DFT results

| compound | symmetry | case | theory | remark | result |
|---|---|---|---|---|---|
| La4Pt3Zn | Pmm2, orthorhombic | neutral lanthanum vacancy defect (next to 3 Pt and 4 Zn), simulation box of 32 atoms | DFT (r2SCAN) | - | density of electronic states g(E) within roughly 0.4 eV on either side of the Fermi level 0.776 states/eV per atom |
| CsGdTe4 | P4/nbm, tetragonal | neutral interstitial gadolinium, vs. pure elements, 24 atoms/cell | DFT (r2SCAN) | doubtful | formation energy 0.61 eV |
| Ag15AuIn4 | P4/mmm, tetragonal | - | DFT (r2SCAN) | - | a 4.156 Å; c lattice constant 21.00 Å |
| L12 In3Tm | - | (111)-oriented surface, 5.3 Å slab | DFT (PBEsol) | - | density of electronic states g(E) within roughly 0.2 eV on either side of the Fermi level 2.595 states/eV per atom; spin polarization around the Fermi energy -76.16 %; maximum local spin moment 1.244 μB |
| C2MnO6 | R-3, rhombohedral | - | PBEsol+SOC | doubtful | conduction-band effective mass 1.51 m₀ |
| Ga2InRuSc4 | R-3m, rhombohedral | hafnium substitutional on scandium (14-fold site), 1/16 substitution | HSEsol | - | density of electronic states g(E) within roughly 0.4 eV on either side of the Fermi level 0.308 states/eV per atom |
| PdTiZn2 | F-43m, cubic | (110)-oriented surface, 6.5 Å slab | optB88-vdW | - | density of electronic states g(E) within roughly 0.2 eV on either side of the Fermi level 0.933 states/eV per atom |
| AsSbSr3 | Pmmn, orthorhombic | - | PET-MAD-S 1.6+D3(BJ) (machine-learned potential) | - | B0 36 GPa |
| tetragonal silver indium selenide | - | scandium substitutional on silver, 1/10 substitution | DFT (r2SCAN) | doubtful: the moment doesn't fit the electron count, so bands are partly filled on this k-mesh | total magnetic moment per cell 1.499 μB; maximum local spin moment 0.387 μB |
| In5Al3As8 | Pm | neutral In vacancy (site 2 of 5), 32-atom cell | hybrid DFT (HSE06) | doubtful: the moment doesn't fit the electron count, so bands are partly filled on this k-mesh | computed max. energy gap near EF 0.457 eV; computed energy separation between the highest filled and lowest empty states 0.000 eV; total magnetic moment per cell 1.5 μB; maximum local spin moment 0.332 μB |
| ordered In0.5Al0.5Sb | R3m, rhombohedral | germanium substitutional on aluminum (site 2 of 2), 1/8 substitution | hybrid DFT (HSE06) | - | computed energy separation between the highest filled and lowest empty states 0.000 eV |
| Al4CuTi | I4/mmm, tetragonal | germanium substitutional on aluminum, doped with 25% germanium | HSE12s | - | density of electronic states g(E) within roughly 0.4 eV on either side of the Fermi level 0.329 states/eV per atom |